DFT results

Formula, Space group, Functional, Computed energy band gap [eV]
trigonal LiGa3SnP4, "P3m1, #156", HSE, 1.25
cubic Mn17Fe12, "I-43m, #217", r²SCAN, 0.00
trigonal BaTaNbO6, "P3, #143", DD-r2SCANH with spin-orbit coupling, 6.72
cubic ScRuZnH6, "F-43m, #216", r²SCAN, 0.00
CaMg2Si4As6, P312, GGA-PBEsol, 0.50
orthorhombic HgBe2Te3, "Fdd2, #43", r²SCAN, 1.66
orthorhombic BaTa2Se4, "Pbcm, #57", HSE, 0.92
CdSiSe2S, C2221, HSE, 3.19